Calculated properties

* cubic MgCd$_3$O$_4$ [P$\bar{4}$3m], point defect $\mathrm{Ni_{i}}$: the study of a defect (r²SCAN, against HSE06's band edges) defect's formation energy in mid-gap, under the growth that favours it -0.19 eV, interstitial's formation energy in mid-gap, from its element -0.19 eV
* tetragonal BaTe$_3$ [P$\bar{4}$2$_1$m]: HSE06 calculated least direct gap 1.60 eV, calculated band gap with spin-orbit coupling 1.40 eV
* tetragonal ZrIn(110) [P4/mmm]: r²SCAN+rVV10 work function 4.00 eV
* Ga3AlP4 [I-42m], interstitial N: the study of a defect (r²SCAN, against HSE06's band edges) defect's formation energy in mid-gap, under the growth that favours it 3.54 eV, interstitial's formation energy in mid-gap, from its element 1.77 eV
* tetragonal Ta$_2$B(101) [I4/m]: r²SCAN surface energy 3.38 J/m²
* monoclinic Er$_2$UCo$_2$ [C2/m]: r²SCAN bulk modulus 89 GPa
* monoclinic CsAlTe$_3$(100) [P2$_1$/c]: r²SCAN+rVV10 surface energy 0.18 J/m²
* tetragonal LuHfIr$_2$ [P4/mmm]: r²SCAN formation energy -1.02 eV per atom